Calculated properties

crystal  case  theory  remark  result
neutral Se atom interacting with a neutral Sn atom in vacuum  lowest-energy electronic solution found, head-on encounter, energy as E_CM  scalar-relativistic ωB97M-V  not checked against measurements  r_min at 1000 eV 0.664 Å; r_min at 3000 eV 0.4701 Å
neutral O atom interacting with a neutral Mo atom in vacuum  lowest-energy electronic solution found, head-on encounter, energy as E_CM  scalar-relativistic MP2  not checked against measurements  r_min at 1 eV 1.287 Å; r_min at 3 eV 1.252 Å; r_min at 10 eV 1.162 Å; r_min at 30 eV 1.020 Å; r_min at 100 eV 0.826 Å; r_min at 300 eV 0.643 Å
neutral He atom interacting with a neutral Hg atom in vacuum  lowest-energy electronic solution found, head-on encounter, energy as E_CM  scalar-relativistic ωB97M-V  not checked against measurements  r_min at 1 eV 1.975 Å; r_min at 3 eV 1.610 Å; r_min at 10 eV 1.246 Å; r_min at 30 eV 0.962 Å; r_min at 100 eV 0.690 Å; r_min at 300 eV 0.4864 Å
an isolated pair of neutral H and Cd atoms  lowest electronic state found, head-on collision, by centre-of-mass energy  scalar-relativistic ωB97M-V  not checked against measurements  r_min at 1 eV 1.290 Å; r_min at 3 eV 1.164 Å; r_min at 10 eV 0.957 Å; r_min at 30 eV 0.737 Å; r_min at 100 eV 0.517 Å; r_min at 300 eV 0.3502 Å
neutral Ca atom interacting with a neutral Ga atom in vacuum  lowest-energy electronic solution found, head-on encounter, energy as E_CM  scalar-relativistic PBE0  not checked against measurements  r_min at 1000 eV 0.521 Å; r_min at 3000 eV 0.3527 Å
neutral N atom interacting with a neutral Br atom in vacuum  lowest-energy electronic solution found, head-on encounter, energy as E_CM  scalar-relativistic r2SCAN  not checked against measurements  r_min at 1000 eV 0.3986 Å; r_min at 3000 eV 0.2519 Å
neutral Li atom interacting with a neutral Co atom in vacuum  lowest-energy electronic solution found, head-on encounter, energy as E_CM  scalar-relativistic CCSD(T)  not checked against measurements  r_min at 1 eV 1.533 Å; r_min at 3 eV 1.331 Å; r_min at 10 eV 1.054 Å; r_min at 30 eV 0.829 Å; r_min at 100 eV 0.606 Å; r_min at 300 eV 0.4156 Å
neutral C atom interacting with a neutral Zr atom in vacuum  lowest-energy electronic solution found, head-on encounter, energy as E_CM  scalar-relativistic CCSD(T)  not checked against measurements  r_min at 1 eV 1.336 Å; r_min at 3 eV 1.290 Å; r_min at 10 eV 1.182 Å; r_min at 30 eV 1.028 Å; r_min at 300 eV 0.605 Å; r_min at 1000 eV 0.3972 Å
an isolated pair of neutral Be and Ru atoms  lowest electronic state found, head-on collision, by centre-of-mass energy  scalar-relativistic ωB97M-V  not checked against measurements  r_min at 1 eV 1.467 Å; r_min at 3 eV 1.377 Å; r_min at 10 eV 1.200 Å; r_min at 30 eV 0.985 Å; r_min at 100 eV 0.751 Å; r_min at 300 eV 0.542 Å
neutral O atom interacting with a neutral Ru atom in vacuum  lowest-energy electronic solution found, head-on encounter, energy as E_CM  scalar-relativistic MP2  not checked against measurements  r_min at 1 eV 1.271 Å; r_min at 3 eV 1.235 Å; r_min at 10 eV 1.146 Å; r_min at 30 eV 1.008 Å; r_min at 100 eV 0.818 Å; r_min at 300 eV 0.640 Å
neutral Ar atom interacting with a neutral Cr atom in vacuum  lowest-energy electronic solution found, head-on encounter, energy as E_CM  scalar-relativistic PBE0  not checked against measurements  r_min at 1000 eV 0.4777 Å; r_min at 3000 eV 0.3176 Å
an isolated pair of neutral Ar and Hf atoms  lowest electronic state found, head-on collision, by centre-of-mass energy  scalar-relativistic PBE0  not checked against measurements  r_min at 300 eV 0.831 Å; r_min at 1000 eV 0.591 Å; r_min at 3000 eV 0.4204 Å
neutral Sn atom interacting with a neutral Sb atom in vacuum  lowest-energy electronic solution found, head-on encounter, energy as E_CM  scalar-relativistic r2SCAN  not checked against measurements  r_min at 1000 eV 0.732 Å; r_min at 3000 eV 0.529 Å
neutral W atom interacting with a neutral Au atom in vacuum  lowest-energy electronic solution found, head-on encounter, energy as E_CM  scalar-relativistic r2SCAN  not checked against measurements; lacks spin-orbit coupling, which matters here  r_min at 1 eV 1.957 Å; r_min at 3 eV 1.878 Å; r_min at 10 eV 1.713 Å; r_min at 30 eV 1.503 Å; r_min at 100 eV 1.241 Å; r_min at 300 eV 1.008 Å
neutral Cu atom interacting with a neutral Ag atom in vacuum  lowest-energy electronic solution found, head-on encounter, energy as E_CM  scalar-relativistic PBE0  not checked against measurements  r_min at 1000 eV 0.614 Å; r_min at 3000 eV 0.4435 Å
an isolated pair of neutral P and Hf atoms  lowest electronic state found, head-on collision, by centre-of-mass energy  scalar-relativistic LDA  not checked against measurements  r_min at 300 eV 0.798 Å; r_min at 1000 eV 0.566 Å; r_min at 3000 eV 0.3979 Å
neutral Cd atom interacting with a neutral Ta atom in vacuum  lowest-energy electronic solution found, head-on encounter, energy as E_CM  scalar-relativistic CCSD(T)  not checked against measurements  r_min at 300 eV 0.968 Å
neutral Ge atom interacting with a neutral Y atom in vacuum  lowest-energy electronic solution found, head-on encounter, energy as E_CM  scalar-relativistic CCSD(T)  not checked against measurements  r_min at 3000 eV 0.4328 Å
neutral Cl atom interacting with a neutral Rh atom in vacuum  lowest-energy electronic solution found, head-on encounter, energy as E_CM  scalar-relativistic ωB97M-V  not checked against measurements  r_min at 1 eV 1.672 Å; r_min at 3 eV 1.603 Å; r_min at 10 eV 1.454 Å; r_min at 30 eV 1.255 Å; r_min at 100 eV 1.008 Å; r_min at 300 eV 0.793 Å
neutral Ni atom interacting with a neutral Ag atom in vacuum  lowest-energy electronic solution found, head-on encounter, energy as E_CM  scalar-relativistic Hartree-Fock  not checked against measurements  r_min at 1 eV 2.154 Å; r_min at 3 eV 1.923 Å; r_min at 10 eV 1.639 Å; r_min at 30 eV 1.371 Å; r_min at 100 eV 1.082 Å; r_min at 300 eV 0.833 Å
neutral F atom interacting with a neutral Ni atom in vacuum  lowest-energy electronic solution found, head-on encounter, energy as E_CM  scalar-relativistic ωB97M-V  not checked against measurements  r_min at 1 eV 1.301 Å; r_min at 3 eV 1.254 Å; r_min at 10 eV 1.146 Å; r_min at 30 eV 0.991 Å; r_min at 100 eV 0.772 Å; r_min at 300 eV 0.572 Å
neutral Ga atom interacting with a neutral Sr atom in vacuum  lowest-energy electronic solution found, head-on encounter, energy as E_CM  scalar-relativistic LDA  not checked against measurements  r_min at 1000 eV 0.609 Å; r_min at 3000 eV 0.4251 Å
neutral N atom interacting with a neutral Sc atom in vacuum  lowest-energy electronic solution found, head-on encounter, energy as E_CM  scalar-relativistic PBE0  not checked against measurements  r_min at 1 eV 1.250 Å; r_min at 3 eV 1.199 Å; r_min at 10 eV 1.081 Å; r_min at 30 eV 0.923 Å; r_min at 100 eV 0.728 Å; r_min at 1000 eV 0.3414 Å
neutral Sc atom interacting with a neutral Cs atom in vacuum  lowest-energy electronic solution found, head-on encounter, energy as E_CM  scalar-relativistic r2SCAN  not checked against measurements  r_min at 1 eV 2.400 Å; r_min at 3 eV 2.148 Å; r_min at 10 eV 1.828 Å; r_min at 30 eV 1.514 Å; r_min at 100 eV 1.166 Å; r_min at 300 eV 0.879 Å
neutral Be atom interacting with a neutral Lu atom in vacuum  lowest-energy electronic solution found, head-on encounter, energy as E_CM  scalar-relativistic MP2  not checked against measurements; less sure, as one determinant describes the pair poorly  r_min at 3 eV 1.737 Å; r_min at 10 eV 1.354 Å
neutral Si atom interacting with a neutral V atom in vacuum  lowest-energy electronic solution found, head-on encounter, energy as E_CM  scalar-relativistic Hartree-Fock  not checked against measurements  r_min at 1 eV 1.985 Å; r_min at 3 eV 1.775 Å; r_min at 10 eV 1.476 Å; r_min at 30 eV 1.202 Å; r_min at 100 eV 0.925 Å; r_min at 300 eV 0.677 Å
neutral F atom interacting with a neutral Xe atom in vacuum  lowest-energy electronic solution found, head-on encounter, energy as E_CM  scalar-relativistic LDA  not checked against measurements  r_min at 1000 eV 0.4903 Å; r_min at 3000 eV 0.3232 Å
an isolated pair of neutral As and Ag atoms  lowest electronic state found, head-on collision, by centre-of-mass energy  scalar-relativistic r2SCAN  not checked against measurements  r_min at 1000 eV 0.638 Å; r_min at 3000 eV 0.4599 Å
neutral Rb atom interacting with a neutral Hg atom in vacuum  lowest-energy electronic solution found, head-on encounter, energy as E_CM  scalar-relativistic PBE0  not checked against measurements  r_min at 1000 eV 0.719 Å; r_min at 3000 eV 0.523 Å
neutral Al atom interacting with a neutral Ca atom in vacuum  lowest-energy electronic solution found, head-on encounter, energy as E_CM  scalar-relativistic ωB97M-V  not checked against measurements  r_min at 1 eV 2.319 Å; r_min at 3 eV 1.999 Å; r_min at 10 eV 1.579 Å; r_min at 30 eV 1.252 Å; r_min at 100 eV 0.941 Å; r_min at 300 eV 0.647 Å
an isolated pair of neutral P and Y atoms  lowest electronic state found, head-on collision, by centre-of-mass energy  scalar-relativistic r2SCAN  not checked against measurements  r_min at 1 eV 1.803 Å; r_min at 3 eV 1.722 Å; r_min at 10 eV 1.546 Å; r_min at 30 eV 1.313 Å; r_min at 100 eV 1.036 Å; r_min at 300 eV 0.769 Å
neutral Be atom interacting with a neutral Re atom in vacuum  lowest-energy electronic solution found, head-on encounter, energy as E_CM  scalar-relativistic LDA  not checked against measurements; lacks spin-orbit coupling, which matters here  r_min at 1 eV 1.553 Å; r_min at 3 eV 1.449 Å; r_min at 10 eV 1.248 Å; r_min at 30 eV 1.027 Å; r_min at 100 eV 0.786 Å